Computed values

FeNbO4 [Pnc2, orthorhombic] by PBEsol (remark: not the ground state) → ΔEf -2.1 eV/atom
Rb3ClBr2 [P-3m1] by r2SCAN → ΔEf -2.1 eV/atom
TiPdNiAl [F-43m] by MACE-MPA-0 (machine-learned potential) → ΔEf -0.7 eV/atom
CaPdGa2Si [Imm2] by PET-OMat-S (machine-learned potential) → ΔEf -0.6 eV/atom
NaB2NbO6 [R-3, rhombohedral] by PBEsol → ΔEf -2.5 eV/atom
Fe9Ge [C2/m, monoclinic] by LDA (remark: doubtful: it includes the strain energy of another functional's geometry) → ΔEf 0.0 eV/atom
Ti4AsSiN2 [P-6m2, hexagonal] by HSE06 → ΔEf -1.3 eV/atom
Ag9Li [P4/mmm, tetragonal] by PET-OMat-S (machine-learned potential) → ΔEf 0.0 eV/atom
NiAgCu3 [R3m, rhombohedral] by r2SCAN → ΔEf 0.1 eV/atom
In2VAsO8 [Amm2, orthorhombic] by r2SCAN → ΔEf -2.0 eV/atom
CuTlGeS4 [I-4, tetragonal] by r2SCAN → ΔEf -0.4 eV/atom
Mg6Hf2ZrIn3 [C2/m] by r2SCAN+SOC (remark: doubtful: it includes the strain energy of another functional's geometry) → ΔEf -0.2 eV/atom
Ba2ZrPdO6 [Fm-3m, cubic] by LDA → ΔEf -2.7 eV/atom
RaSnCl6 [R-3, rhombohedral] by r2SCAN → ΔEf -1.8 eV/atom
ZrTiS2Se2 [P3m1] by r2SCAN+rVV10 → ΔEf -1.6 eV/atom
Zr3MoC2N2 [P-6m2, hexagonal] by r2SCAN-L → ΔEf -1.1 eV/atom
WPt3 [P63/mmc] by LDA → ΔEf -0.3 eV/atom
SrSc2O4 [Fd-3m, cubic] by BLYP → ΔEf -3.7 eV/atom
Ta2RhNiCu2Al2 [P-4m2, tetragonal] by r2SCAN → ΔEf -0.4 eV/atom
Ni6FeSb [Cmmm, orthorhombic] by LDA (remark: doubtful: it includes the strain energy of another functional's geometry) → ΔEf -0.1 eV/atom
MoIr2CuAl4 [P4mm] by HSE06 (remark: doubtful: it includes the strain energy of another functional's geometry) → ΔEf -0.6 eV/atom
YCuGa5 [P4/mmm, tetragonal] by MS2 → ΔEf -0.4 eV/atom
Cs2PbClI5 [I4mm, tetragonal] by LDA → ΔEf -1.3 eV/atom
TiNbCN [R-3m] by PET-OMAD-S (machine-learned potential) → ΔEf -1.2 eV/atom